Simulation summary

| formula | symmetry | system | theory | remark | ionization potential [eV] |
|---|---|---|---|---|---|
| monoclinic ordered W₀.₅Mo₀.₅O₂ | Cm, no. 8 | isolated sheet, 2 layers | DFT-LDA | - | 6.72 |
| monoclinic Bi₃SbS₂Te₄(0 1 0) slab | Cm, no. 8 | 6.3 Å film | DFT-LDA | - | 5.12 |
| monoclinic TiSiO₄(1 0 0) slab | C2/m, no. 12 | 8.9 Å film | GGA-PBEsol | - | 5.82 |
| orthorhombic Na₂MgCl₄(1 0 0) slab | Pbam, no. 55 | 17.2 Å film | HSE06@PBE | - | 7.77 |
| zinc-blende AlP | F-43m | (110) surface, 7.8 Å film | GGA-PBE | - | 5.78 |
| ScSb3Se2Te4 | - | sheet | DFT-LDA | doubtful | 4.90 |
| orthorhombic PbF₂(0 1 0) slab | - | 9.6 Å film | HSE06@PBE | - | 7.14 |
| monoclinic ordered Sn₀.₅Ge₀.₅Te(0 1 0) slab | Cm, no. 8 | 10.7 Å film | r²SCAN | - | 4.86 |